First-principles data

Within r2SCAN+D3(BJ), MgCdZn2Se4 (I-42m) is found to have a computed energy gap of 1.91 eV. monoclinic In2AlSb3 (Cm, monoclinic) was studied in vdW-DF3-opt1, where its computed energy gap equals 0.00 eV. Within HSE06+D3(BJ), rhombohedral CaCl2 (R-3m, rhombohedral) is found to have a computed energy gap of 6.69 eV. Experiment gives CaCl2 (Pnnm) a band gap of 10.5 eV (single crystal, XPS and quantum yield). Within DSH, tetragonal LiNa2CuO2 (I4/mmm, tetragonal) is found to have a computed energy gap of 5.12 eV. tetragonal Li2InBS4 (I-4, tetragonal) was studied in DD-r2SCANH, where its computed energy gap equals 4.83 eV. tetragonal PbZnSe2 (I-42d, tetragonal) was studied in MS2, where its computed energy gap equals 0.99 eV. Within mTASK, monoclinic CsK2Ag2H5 (C2/m, monoclinic) (on the lattice of CsK2Na2H5) is found to have a computed energy gap of 2.49 eV. Within PBEsol, SrMgCuSi2 (I-4m2) (on the lattice of SrMgAuSi2) is found to have a computed energy gap of 0.00 eV. Within HSEsol, Zr3Sn (Pmmn) is found to have a computed energy gap of 0.00 eV. As measured, Zr3Sn (A15, Pm-3n) has a band gap of 0 eV (a metal, no gap). monoclinic KRbAg2ZrTe4 (P2, monoclinic) was studied in SG4, where its computed energy gap equals 1.17 eV. rhombohedral Ba2BiSbO6 was studied in HSE06, where its computed energy gap equals 2.86 eV. Within r2SCAN+D3(BJ), tetragonal Ba2GaO3Cl (P4/nmm, tetragonal) is found to have a computed energy gap of 2.43 eV. orthorhombic MgCd3O4 (Pmmm, orthorhombic) was studied in SCAN0, where its computed energy gap equals 2.24 eV. triclinic In3Ga3SeS2Te3 (P1, triclinic) was studied in HSE06+D3, where its computed energy gap equals 1.31 eV. Within HSE06, tetragonal La2AsSe (P4/mmm, tetragonal) is found to have a computed energy gap of 0.00 eV. Within PBEsol, monoclinic Tl2ThSnS4 (P2/m, monoclinic) is found to have a computed energy gap of 0.78 eV.